{"formula": "ZrSiO4", "sg": "I41/amd", "case": "La on Zr's site next to Y on Zr's site, in its lowest form at each charge", "xc": "DD-r²SCAN", "remark": "the supercell may bias an open shell's anisotropy; not checked against measurements", "lowest diagonal component of the elastic dipole tensor in its principal axes, for charge state +1 and a Fermi level at the valence band edge (positive if it swells the crystal) [eV]": 37.5, "intermediate principal value of the force dipole tensor (elastic dipole, positive for dilation of the crystal) in the +1 charge state, EF at the valence band top [eV]": 39.9, "largest eigenvalue of the defect force-dipole tensor at charge +1, with the Fermi level at the valence band edge (positive when the defect expands the lattice) [eV]": 47.9}